{"formula": "Cu2ZnO3", "sg": "I-4m2", "xc": "r2SCAN", "largest site-resolved magnetic moment [μB]": 0.61, "saturation magnetisation μ_0M_s [T]": 0.00, "magnetic energy difference ΔE = E_other − E_FM (lowest-energy other order) [meV per magnetic atom]": -26}
{"formula": "CoMnO3(OH)", "sg": "P21", "xc": "r2SCAN+U", "theoretical density [g/cm3]": 5.38, "energy relative to competing phases [meV/atom]": 40}
{"formula": "Ca2Hf3Ta2O13", "sg": "P1", "xc": "r2SCAN", "enthalpy of formation [eV atom⁻¹]": -3.45}
{"formula": "NpGa2", "sg": "I41/amd", "xc": "r2SCAN", "calculated band gap [eV]": 0.00}
{"formula": "MgAl2Se4", "sg": "P-3m1", "xc": "HSEsol", "calculated band gap [eV]": 0.17}
{"formula": "HfVMo", "sg": "Imma", "xc": "r2SCAN", "calculated band gap [eV]": 0.00}
{"formula": "PbF3", "sg": "P42/mcm", "xc": "r2SCAN+rVV10", "atomic volume [Å^3/atom]": 15.6}
{"formula": "NiSnO3", "sg": "R-3", "xc": "r2SCAN+U", "enthalpy of formation [eV atom⁻¹]": -1.62}
{"formula": "Fe2CoNi", "sg": "Fm-3m", "xc": "r2SCAN", "theoretical density [g/cm3]": 8.29, "energy relative to competing phases [meV/atom]": 90, "cohesive energy (E_coh) [eV atom⁻¹]": 4.75, "D(E_F) [per eV per atom]": 1.29}
{"formula": "HgNb2CTe2", "sg": "P-3m1", "xc": "r2SCAN", "total magnetic moment per atom [μB per atom]": 0.00}
{"formula": "ordered Ta0.5Nb0.5N", "sg": "Imm2", "xc": "r2SCAN", "theoretical density [g/cm3]": 11.58, "energy relative to competing phases [meV/atom]": 33, "cohesive energy (E_coh) [eV atom⁻¹]": 7.30}
{"formula": "RbMg2Mn2As3", "sg": "P4mm", "xc": "r2SCAN+rVV10", "total magnetic moment per atom [μB per atom]": 0.00}
{"formula": "rock-salt YTe", "sg": "Fm-3m", "xc": "r2SCAN", "enthalpy of formation [eV atom⁻¹]": -1.52}
{"formula": "YScCuZn", "sg": "P4/nmm", "xc": "r2SCAN", "total magnetic moment per atom [μB per atom]": 0.00}
{"formula": "Y2(PO4)F3", "sg": "P21/m", "xc": "r2SCAN", "total magnetic moment per atom [μB per atom]": 0.00}
{"formula": "Cs3ZnP2H", "sg": "Cm", "xc": "r2SCAN", "total magnetic moment per atom [μB per atom]": 0.00}